{"formula": "ordered AlP₀.₂₅As₀.₇₅", "sg": "No. 8", "xc": "GFN1-xTB (tight binding)", "shear modulus (Hill average) [GPa]": 30.57, "Young's modulus (Hill average) [GPa]": 79.77, "Poisson's ratio (Hill average)": 0.305, "Vickers hardness (empirical estimate) [GPa]": 4.615, "longitudinal speed of sound in a polycrystal [km/s]": 5.575, "transverse speed of sound in a polycrystal [km/s]": 2.953}
{"formula": "FeCo2Ni", "sg": "C2/m", "xc": "PET-OMat-S (machine-learned potential)", "shear modulus (Hill average) [GPa]": 73.32, "Young's modulus (Hill average) [GPa]": 193.1, "Poisson's ratio (Hill average)": 0.317, "longitudinal speed of sound in a polycrystal [km/s]": 5.597, "transverse speed of sound in a polycrystal [km/s]": 2.900, "elastic Debye temperature [K]": 433.7}
{"formula": "YLuO₃", "sg": "No. 156", "xc": "MACE-MPA-0 (machine-learned potential)", "shear modulus (Hill average) [GPa]": 49.01, "Young's modulus (Hill average) [GPa]": 133.0, "elastic constant C11 [GPa]": 263.8, "elastic constant C12 [GPa]": 148.3, "elastic constant C13 [GPa]": 104.1, "elastic constant C33 [GPa]": 191.8}
{"formula": "Cu₃CoSb₂", "sg": "No. 99", "xc": "MACE-MPA-0 (machine-learned potential)", "shear modulus (Hill average) [GPa]": 33.47, "Young's modulus (Hill average) [GPa]": 90.85, "elastic constant C11 [GPa]": 134.9, "elastic constant C12 [GPa]": 89.25, "elastic constant C13 [GPa]": 90.97, "elastic constant C33 [GPa]": 142.3}